Compound & Space group & Case & Theory & Result \\
\hline
body-centered cubic lithium metal & - & biaxially strained by -1.5% in the (001) plane & PET-MAD-S 1.6 (machine-learned potential) & energy relative to the unstrained cell 0.167 meV/atom; mean in-plane stress, positive in tension -0.053 GPa \\
ferroelectric sodium nitrite & - & biaxially strained by +0.5% in the (010) plane & LDA & energy relative to the unstrained cell 0.124 meV/atom; mean in-plane stress, positive in tension 0.325 GPa \\
rutile osmium dioxide & - & (110) biaxial strain, ε$_{∥}$ = -4.5%, ε$_{⊥}$ = 0 & PET-OMat-S (machine-learned potential) & energy relative to the unstrained cell 121.3 meV/atom; mean in-plane stress, positive in tension -44.26 GPa \\
zinc-blende aluminum phosphide & - & +3.6% [110]/[001] shear strain & MACE-MPA-0 (machine-learned potential) & energy relative to the unstrained cell 5.248 meV/atom; shear stress 2.250 GPa \\
CsCl-type IrAl & - & biaxially strained by -0.5% in the (001) plane & GGA-PBEsol & energy relative to the unstrained cell 0.768 meV/atom; mean in-plane stress, positive in tension -1.712 GPa \\
ZnO (zinc oxide) & - & uniaxial [0001] strain of -1% & Tersoff (force field) & energy relative to the unstrained cell 0.543 meV/atom; uniaxial stress, positive in tension -1.468 GPa \\
half-Heusler ScNiSb & F$\bar{4}$3m & biaxially strained by +2.25% in the (001) plane & GGA-PBEsol & energy relative to the unstrained cell 13.04 meV/atom; mean in-plane stress, positive in tension 4.982 GPa \\
InGaN2 & R-3m & -2% biaxial strain in the (0001) plane & GFN1-xTB (tight binding) & energy relative to the unstrained cell 6.620 meV/atom; mean in-plane stress, positive in tension -4.353 GPa \\
Pt (platinum) & - & biaxially strained by +2.4% in the (001) plane & EAM (force field) & energy relative to the unstrained cell 11.13 meV/atom; mean in-plane stress, positive in tension 4.566 GPa \\
AlN (aluminum nitride) & - & uniaxial [11$\bar{2}$0] strain of -2.25% & MEAM (force field) & energy relative to the unstrained cell 3.444 meV/atom; uniaxial stress, positive in tension -4.910 GPa \\
MoP & P-6m2 & +1.6% uniaxial strain along [0001] & PET-OMAD-S (machine-learned potential) & energy relative to the unstrained cell 3.017 meV/atom; uniaxial stress, positive in tension 4.318 GPa \\
GeSi$_{3}$ & Fmm2 & uniaxial [100] strain of +1% & SCAN & energy relative to the unstrained cell 1.199 meV/atom; uniaxial stress, positive in tension 1.712 GPa \\
rock-salt NaCl & Fm-3m & -0.8% uniaxial strain along [110] & PBE+D3(BJ) & energy relative to the unstrained cell 0.165 meV/atom; uniaxial stress, positive in tension -0.300 GPa \\
B$_{2}$NP & Cm & uniaxial [010] strain of +0.75% & LDA & energy relative to the unstrained cell 0.778 meV/atom; uniaxial stress, positive in tension 3.712 GPa \\
fluorite-type strontium chloride & Fm$\bar{3}$m & uniaxial [111] strain of -3% & GGA-PBEsol & energy relative to the unstrained cell 2.397 meV/atom; uniaxial stress, positive in tension -0.895 GPa \\
α-zirconium & P6$_{3}$/mmc & (0001) biaxial strain, ε$_{∥}$ = +2%, ε$_{⊥}$ = 0 & CHGNet 0.3.0 (machine-learned potential) & energy relative to the unstrained cell 11.03 meV/atom; mean in-plane stress, positive in tension 3.399 GPa \\